- hexagonal AlCu [P-6m2], (11-20) surface, slab thickness = 5.6 Å: PBEsol (remark: doubtful: it includes the strain energy of another functional's geometry) E_surf 1.30 J m-2
- orthorhombic PtAgCuZn [Pmm2], (110) surface, slab thickness = 6.7 Å: r2SCAN E_surf 1.18 J m-2
- orthorhombic Ga5P2As3 [Imm2], (100) surface, slab thickness = 3.9 Å: WC (remark: doubtful: it includes the strain energy of another functional's geometry) E_surf 0.64 J m-2
- TiNiGe2 [Pmn21], (100) surface, 5.8 Å film: PBEsol E_surf 1.33 J m-2
- Fe2CoNi [Imm2], (100) surface, 6.2 Å film: PET-OMat-S (machine-learned potential) E_surf 2.33 J m-2
- alpha-quartz GeO2, (0001) surface, slab thickness = 7.6 Å: PBE+D3(BJ) (remark: doubtful: it includes the strain energy of another functional's geometry) E_surf 1.04 J m-2
- trigonal GaAlAs2 [P3m1], (11-20) surface, slab thickness = 10.0 Å: WC (remark: doubtful: it includes the strain energy of another functional's geometry) E_surf 0.69 J m-2
- monoclinic FeCo2Pt [C2/m], (010) surface, slab thickness = 7.7 Å: r2SCAN (remark: doubtful: it includes the strain energy of another functional's geometry) E_surf 2.22 J m-2